rev-vdW-DF2 predicts that a sheet of RuFeCl6 [R3] (1 layer) has a maximum atom-resolved spin moment of 3.677 μB.
PET-MAD-S 1.6 (machine-learned potential) gives Al2Ga4P3As3 [P1] a cell volume per atom of 21.6 Å³/atom.